formula  symmetry  system  theory  remark  hole effective mass (harmonic mean over directions) [m₀]
W2Mo2SSe7  P3m1  +1.5% biaxial strain in the (0001) plane  PBEsol  doubtful: the gap is so narrow that the bands may be inverted  0.993